First-principles data

We ran r²SCAN on B at the coincidence interface of Cu(111) with Ta-terminated rock-salt TaN(111) (one solute atom per 0.72 nm², matched at 13:9 surface cells, rotated by 13.9°, TaN strained by -2.3% and -2.3%) (remark: not checked against measurements; an idealized interface, with no sites tried inside the TaN; the partner has distorted; the conductor would break within itself first) and found that its free-surface segregation energy from an interstitial site in bulk Cu (negative if bound) (solute on the Cu fracture surface) is -0.34 eV.